## Hf2Ta3CN4 in Cm
GGA-PBEsol results
V/N: 11.0 Å3/atom

## palmierite-type Sr3P2O8, neutral Sr vacancy (10-fold site), 52-atom cell
r2SCAN+D3(BJ) results
net μ_spin per cell: 2 μB
largest on-site spin moment: 0.200 μB

## Sr2HfTiO6(100) surface in I4/m, 5.7 Å film
GGA-PBE results
electron affinity χ: 1.82 eV

## NiSi, (100) film, about 10 Å thick, with Al for the outermost Si
DFT-LDA results
density of states N(E) averaged over approximately EF ± 0.2 eV: 0.439 states/eV per atom